Crystal & Symmetry & System & Functional & Remark & Result \\
\hline
(001) orthorhombic VYO3 surface & - & 5.2-Å-thick slab & r2SCAN & - & average nearest-neighbor distance ⟨d_NN⟩ 1.978 Å; slab thickness between the outermost nuclei 4.236 Å; closest atom–atom distance 1.850 Å \\
(110) HfCuTlS3 surface & Cmcm & 7.1-Å-thick slab & HSE06 & - & E_vac − E_CBM 3.23 eV \\
Sr2Cu3Se2O2 & I4/mmm & neutral Cu interstitial, 36-atom cell & r2SCAN & - & largest displacement of a host atom 0.785 Å \\
(001) Ba2Se3 surface & P-1 & 6.5-Å-thick slab & LDA & - & calculated minimum direct band gap 1.859 eV \\
(001) MgCaF4 surface & C2/c & 7.8-Å-thick slab & PBEsol & - & E_vac − E_CBM 1.44 eV \\
VLuNO & P4/mmm & - & MS-PBEl & - & largest atomic spin magnetic moment 2.393 μ_B \\
padmaite (BiPdSe) & - & - & optB88-vdW & - & density of states within about 0.4 eV of the Fermi energy 0.416 states/eV per atom \\
ZnRh5Sc2B2 & P4/mbm & Se substitutional on B, 1/8 substitution & HSE06 & - & density of states within about 0.4 eV of the Fermi energy 0.254 states/eV per atom \\
LaRu2Si2N & I4/mmm & (100) surface, 6.1 Å film & SCAN+rVV10 & - & workfunction 4.34 eV \\
Ag3Sc3Mg2 & P-1 & neutral Ag on the Sc site (next to 6 Ag, 4 Mg and 4 Sc), supercell of 32 atoms & rMS-RPBEl & - & density of states within about 0.4 eV of the Fermi energy 0.684 states/eV per atom \\
Rb2CuCl2Br2 & P21/c & - & PBEsol & doubtful: the k-mesh, or the interpolation on it, may be too coarse & largest atomic spin magnetic moment 0.000 μ_B \\
MgLaYAl & F-43m & - & PBEsol & - & density of states within about 0.4 eV of the Fermi energy 0.704 states/eV per atom \\